{"formula": "H adatom on Rh(111) precovered with 2.0 CN per nm²", "case": "supercell area of 1.01 nm²", "xc": "r2SCAN+rVV10//rev-vdW-DF2", "remark": "the same calculation in rev-vdW-DF2 missed its lab check on clean surfaces; the slab's lower magnetic state isn't used", "reaction energy of formation from gaseous H2 [eV]": -0.59, "change in E_ads with respect to the pristine surface (positive = less strongly bound) [eV]": 0.04}
{"formula": "Ir(CH3NC(CH3)NCH2) adsorbed on Al/Ir-terminated IrAl(110)", "xc": "r2SCAN+rVV10//rev-vdW-DF2", "remark": "the same calculation in rev-vdW-DF2 missed its lab check", "formation energy taking Ir(s), CH4(g), NH3(g) and H2(g) as the reference states [eV]": 5.41}
{"formula": "cyclo[CH(O)CH2CH2CHCHCH] adsorbed on Ru(0001)", "xc": "rev-vdW-DF2", "remark": "this method missed its lab check", "formation energy referenced to gas-phase H2O, CH4 and H2 [eV]": 4.29}
{"formula": "interstitial oxygen in low-density amorphous InGaZnO4 (5.24 g/cm³)", "case": "Fermi energy at the conduction band edge, ½O2 reference, site relaxing to an O–O peroxide dimer in the 0 charge state, with Ga at 1.89 Å and Zn at 2.11 Å on one end, Ga at 1.93 Å and Zn at 2.18 Å on the other", "xc": "hybrid DFT (HSE06)", "remark": "a learned potential made the glass; not checked against measurements, and a related check on crystals missed; one site in one model", "ΔEf (charge 0) [eV]": 0.74, "ΔEf (charge -2) [eV]": -1.44}
{"formula": "Co(CH2CCH2)(CO)3_ads on cobalt (0001)", "xc": "rev-vdW-DF2", "remark": "this method missed its lab check", "formation energy taking Co(s), CH4(g), H2O(g) and H2(g) as the reference states [eV]": 6.64}
{"formula": "cyclo-CCCCH(O)CHCH adsorption structure on Mo(321)", "xc": "optB88-vdW//rev-vdW-DF2", "remark": "the same calculation in rev-vdW-DF2 missed its lab check", "formation energy referenced to gas-phase H2O, CH4 and H2 [eV]": 5.17}
{"formula": "interstitial O in amorphous In-Ga-Zn oxide (In:Ga:Zn = 5:1:3)", "case": "at a site where it rests at charge 0 as a peroxide ion, with O bonded to In at 2.17 Å, In at 2.21 Å, and O bonded to Zn at 2.00 Å, Zn at 2.07 Å, Zn at 2.19 Å, Fermi level at the conduction band minimum, against ½O2", "xc": "hybrid DFT (HSE06)", "remark": "a learned potential made the glass; not checked against measurements, and a related check on crystals missed; a single hole may be bound too weakly; one site in one model", "ΔEf (charge -1) [eV]": 0.01}
{"formula": "O at an interstitial site in amorphous In-Ga oxide (In:Ga = 1:2 at. ratio)", "case": "at a site where it rests at charge 0 as a peroxide ion, with O bonded to Ga at 1.95 Å, In at 2.31 Å, In at 2.54 Å, and O bonded to In at 2.19 Å, In at 2.22 Å, In at 2.49 Å, Fermi level at the conduction band minimum, against ½O2", "xc": "hybrid DFT (HSE06)", "remark": "a learned potential made the glass; not checked against measurements, and a related check on crystals missed; a single hole may be bound too weakly; one site in one model", "ΔEf (charge -1) [eV]": -0.40}
{"formula": "BO adsorbed on W(110)", "xc": "rev-vdW-DF2", "remark": "this method missed its lab check", "formation energy referenced to gas-phase BH3, H2O and H2 [eV]": -2.64}
{"formula": "molecular N2 trapped interstitially in an amorphous In/Ga/Zn oxide, In:Ga:Zn = 5:1:6", "case": "averaged over sites adjacent to voids, EF at the CBM, relative to N2 gas", "xc": "DD-PBE0", "remark": "a learned potential made the glass; not checked against measurements; without dispersion", "ΔEf (charge 0) [eV]": 1.46}
{"formula": "H_i near the a-Al2O3/a-InGaZn4O7 interface", "case": "1.1 Å into the amorphous Al2O3 from interface 1, bonded to 1 O in charge +1 and to 1 Ga + 1 Zn in charge -1, EF at the VBM of amorphous InGaZn4O7, vs. H2 molecules", "xc": "hybrid DFT (HSE06)", "remark": "one site in one model; not checked against measurements", "ΔEf, charge state +1 [eV]": -3.12}
{"formula": "Cl_O in amorphous Ga-Zn oxide (Ga:Zn = 1:5)", "case": "EF = EC, relative to ½Cl2 and ½O2, O site with Zn neighbors at 1.82, 2.05, 2.12 and 2.18 Å in the pristine host", "xc": "hybrid DFT (HSE06)", "remark": "a learned potential made the glass; not checked against measurements; one site in one model", "ΔEf (charge +1) [eV]": 1.27}
{"formula": "Ni(CH3N(CH3)CH2CHN(CH3)CH3) adsorbed on Ni/Si-terminated NiSi(010) (axes b < a < c)", "xc": "r2SCAN+rVV10//rev-vdW-DF2", "remark": "the same calculation in rev-vdW-DF2 missed its lab check", "formation energy taking Ni(s), CH4(g), NH3(g) and H2(g) as the reference states [eV]": 4.29}
{"formula": "SiHCl2 adsorbed on Si-terminated tetragonal MoSi2(112) precovered with 4.0 N(CH3)2 per nm²", "case": "1.24 nm² cell", "xc": "optB88-vdW//rev-vdW-DF2", "remark": "the same calculation in rev-vdW-DF2 missed its lab check on clean surfaces", "formation energy referenced to gas-phase HCl, SiH4 and H2 [eV]": -1.99}
{"formula": "SiI adsorbed on Ti5Si3(0001) exposing both Si and Ti atoms", "xc": "optB88-vdW//rev-vdW-DF2", "remark": "the same calculation in rev-vdW-DF2 missed its lab check; the program warned about an electronic state", "formation energy referenced to gas-phase SiH4, HI and H2 [eV]": -1.95}
{"formula": "amorphous In-Ga-O (In:Ga = 2:1) containing one interstitial O2 molecule", "case": "void-edge site that at charge 0 holds end-on triplet O2, distal O not bonded to a metal, proximal O 2.62 Å from In, EF at the conduction band bottom, measured against gas-phase O2", "xc": "hybrid DFT (HSE06)", "remark": "a learned potential made the glass; not checked against measurements, and a related check on crystals missed; without dispersion; one site in one model", "ΔEf (charge 0) [eV]": 2.04, "ΔEf (charge -1) [eV]": 1.33, "ΔEf (charge -2) [eV]": 0.50}